DFT results

Crystal, Space group, Case, Functional, Remark, Static dielectric constant ε0
Cs4AuCuAs2, "C2/m, no. 12", -, r2SCAN+D3(BJ)-ATM, doubtful, 11.9
Ba2CdWO6, "I4/m, no. 87", P = 6 GPa, r2SCAN+D3(BJ)-ATM, -, 21.9
RbHSe, P-1, -, r2SCAN, -, 5.5
ordered In0.25Ga0.5Al0.25As0.25P0.75, "Cm, no. 8", -, r2SCAN, -, 11.7